Calculations on chalcopyrite LiInTe2 (I-42d) with an optimally tuned hybrid with spin-orbit coupling yield a theoretical band gap of 2.5 eV. Experiment gives LiInTe2 (I-42d) a band gap of 1.46 eV (chalcopyrite).
With RPBE, we obtain for AlGeSb (P-3m1) (remark: −0.14 eV on another face) an adsorption energy of CO by RPBE of -0.50 eV.
Calculations on the (211) surface of L12 NbZn3 (Pm-3m) with GGA-PBEsol yield a surface energy of 2.2 J/m².
Calculations on Pd5SnTe2 (I4/mmm) with r²SCAN yield a net magnetic moment of 0.0 μB per atom.